First-principles data

At the r²SCAN-D4/SMD//B3LYP-D4 level, cleavage of the Ti–O bond of Ti(OSiH<sub>3</sub>)<sub>2</sub>(OH)–OSiH<sub>3</sub>, a molecular model of titanium silicate, by H<sub>2</sub>O<sub>2</sub> in aqueous solution with retention of the O–O linkage (explicit solvation by 3 further H2O, 1 mol dm⁻³ etchant, mechanism in which the metal first coordinates the new ligand) (remark: this method missed its lab check; includes the metal's uptake of water; the metal may hold too few waters; forms with a further bridge, which can be much lower, were left out) shows a Gibbs energy of the third intermediate relative to the separated reactants (with the bond whole and a new group other than water on the metal, 25 °C) of -10.1 kJ/mol, a Gibbs energy of the fourth intermediate relative to the separated reactants (with the bond whole and a new group other than water on the metal, 25 °C) of -11.0 kJ/mol, a Gibbs energy of the fifth intermediate relative to the separated reactants (with the bond whole and a new group other than water on the metal, 25 °C) of -14.9 kJ/mol, a Gibbs energy of the fifth transition state relative to the separated reactants (Ti-O breaks, 25 °C) of 0.0 kJ/mol and a Gibbs energy of the product complex relative to the separated reactants (25 °C) of -10.9 kJ/mol. According to r2SCAN, Sc on Hf's site next to Si on Hf's site in HfZrO4 (Pc) (polar orthorhombic phase, Hf and Zr in alternate (001) planes, charge -1, atom: Sc with 6 O at 2.06 to 2.23 Å, part of the defect) has a Bader charge of Sc (ground state) of 2.10 e. According to r²SCAN+rVV10//rev-vdW-DF2, Ti(C<sub>6</sub>H<sub>6</sub>)<sub>2</sub>(ads) → Ti(C<sub>6</sub>H<sub>6</sub>)(ads) + C<sub>6</sub>H<sub>6</sub>(ads) on C54-TiSi<sub>2</sub>(131), Si/Ti-terminated, Miller indices referred to axes a < b < c (remark: the same calculation in rev-vdW-DF2 missed its lab check; the saddle is mainly another motion than the bond's breaking) has an activation barrier from the adsorbed reactant of 0.59 eV and an energy of the transition state relative to the gas-phase reactant of -0.90 eV. At the RPBE//r²SCAN+rVV10 level, the reaction HF(g) → F(surface) + 1/2 H2(g) on initially bare Au(111), after adsorbing 4.6 F per nm² (0.87 nm² cell) (remark: r2SCAN+rVV10 missed its lab check) shows a mean reaction energy (from zero up to this coverage) of 1.41 eV. According to RPBE//r²SCAN+rVV10, the reaction O-TaCl4* + AlHMe2 → O-TaHCl3* + AlMe2Cl (ligand swap with a co-reactant; following O-H* + TaCl5 → O-TaCl4* + HCl; the grafted Ta is bonded to one O and one OH of the surface) on SiO<sub>2</sub>(101) surface (α-cristobalite) bearing 4.9 OH/nm² as single silanols (periodic surface cell, 1.63 nm²) (remark: not checked against measurements; that state lies past the path's highest saddle) has an adsorption energy before reaction (negative if bound) of -0.75 eV. At the HSE06 level, monoclinic ZrO<sub>2</sub>, space group P21/c, with Al on 3.12% and V on 3.12% of cation sites (fully relaxed, single Zr<sub>30</sub>AlVO<sub>64</sub> SQS) (remark: not checked against measurements) shows a calculated band gap (counting any defect levels) of 3.5 eV. At the transition-state theory with Eckart tunneling on ωB97M-V//ωB97X-D3(BJ) level, Co(tmeda)Cl<sub>2</sub> + OH → Co(CH<sub>3</sub>N(CH<sub>3</sub>)CH<sub>2</sub>CHN(CH<sub>3</sub>)CH<sub>3</sub>)Cl<sub>2</sub> + H<sub>2</sub>O in the gas phase (tmeda: tetramethylethylenediamine) (remark: not checked against measurements; spin-contaminated; part of the path wasn't followed, so the barrier may be higher; a far lower saddle may exist) shows a log10 of the rate constant in cm³ molecule⁻¹ s⁻¹ (100 °C, high-pressure limit) of -13.9, a log10 of the rate constant in cm³ molecule⁻¹ s⁻¹ (200 °C, high-pressure limit) of -13.7, a log10 of the rate constant in cm³ molecule⁻¹ s⁻¹ (300 °C, high-pressure limit) of -13.5 and a log10 of the rate constant in cm³ molecule⁻¹ s⁻¹ (400 °C, high-pressure limit) of -13.4. At the rev-vdW-DF2//r²SCAN+rVV10 level, the reaction In (adatom) + Ge (top layer) → In (top layer) + Ge (adatom) (an adatom's exchange into the top layer) on clean Ge(001)-2x1 (periodic surface cell, 2.56 nm²) (remark: not checked against measurements) shows a reaction energy of 0.46 eV. At the r²SCAN with HSE06 band edges level, the Mn<sub>i</sub> defect in cubic O<sub>3</sub>Y<sub>2</sub> (remark: a lower state may be missing; a charge may not be stable; the carriers may be the host's own) shows a lowest stable charge of -2 e. According to LAK on r²SCAN geometries, a Zn atom (bonded to 4 O at 1.92 to 2.17 Å) in a-In-Zn-O (cation ratio In:Zn = 1:5) (quenched, defect-free, sample ID 4) (remark: such values missed their lab check; a learned potential made the glass) has a quadrupole coupling C_Q of ⁶⁷Zn of 33.3 MHz. At the RPBE//rev-vdW-DF2 level, the reaction Ru(C6H6)(chd)* + O* → Ru(chd)* + cyclo[CH(O)CHCHCHCHCH]* on Ru(0001) precovered with 5.0 O per nm² (1.59 nm² cell, chd: 1,3-cyclohexadiene) (remark: only an estimate, as no saddle converged) shows an activation barrier from the separately adsorbed reactants of 1.48 eV. At the rev-vdW-DF2 on r²SCAN+rVV10 geometries level, the reaction Ge-Ge + H2O → Ge-OH + H-Ge of one molecule with one Ge-Ge bond in non-crystalline GeSe (attack at Ge bearing 2 Se and 2 Ge, leaving Ge bearing 2 Se and 2 Ge at 99°, 108° and 140° to the reacting bond, one 2.65 Å bond chosen for low transition-state energy) (remark: barely checked against measurements; a learned potential made the glass; probably about 0.2 eV too low, to judge by coupled cluster on molecules; the highest of 2 saddles) shows a transition-state energy (relative to the free gas and the empty glass) of 0.89 eV and an activation barrier (from the molecule's lowest state beside the bond) of 0.73 eV. According to r²SCAN+rVV10 on rev-vdW-DF2 geometries, an ordered monolayer of the carboxylic acid C13H23F3O2 (R-COOH → RCOO* + H*, R = 12,12,12-trifluorododecyl, H* on a surface anion) on clean wz-ZnO(10-10) surface (Γ = 2.98 molecules nm⁻², 1/cell) (remark: this kind of calculation missed its lab check; such changes were mostly too negative) has a change in work function on coating (the step in the vacuum level, with no band bending) of -0.11 eV. At the ωB97M-V//ωB97X-D3(BJ) level, the gas-phase dissociation Te(NHMe)(NEtMe) → Te(NHMe) + NEtMe (remark: not checked against measurements) shows a bond dissociation energy at 0 K of 1.75 eV. According to r²SCAN ΔSCF on r²SCAN+rVV10 geometries, a Cl atom (bonded to Ge, and to Hf of the surface) of intact adsorbed GeCl4 on am-HfO<sub>2</sub> with a surface OH concentration of 6.7 per nm² (at a coverage of 0.84/nm²) (remark: its lab check passed, but had no case like this; one small patch, and a learned potential made the glass; at best metastable, as a reacted form is lower) has a core-level Cl 2p3/2 binding energy (from the vacuum level of the adsorbate-free surface, calibrated to one measured line) of 203.10 eV. According to r²SCAN+rVV10, polar orthorhombic (Pca21) ZrO2 with Tb on 12.5% of the cation sites and compensating vacancies on 3.12% of the O sites (stress-free, one quasi-random Zr28Tb4O62 cell) (remark: a more distorted form of the stress-free polar phase is lower) has a density of 6.226 g/cm³ and an effective polar phonon frequency of 282 cm-1.